formula  system  functional  remark  Ga 2p3/2 binding energy shift relative to the substrate peak [eV]
clean amorphous InGaZnO₄ surface  surface Ga atom (bonded to 3 O, and to Cl of the adsorbate; 1.9 Å below the adsorbate-free surface's top heavy atom) beside reacted SiH2Cl2 (split into ClH2Si (on O and Zn) and Cl (on Ga)), coverage 0.86 per nm²  HSE06 ΔSCF on r2SCAN+rVV10 geometries  its lab check passed, but had no case like this; one small patch, and a learned potential made the glass; other products may be lower  0.30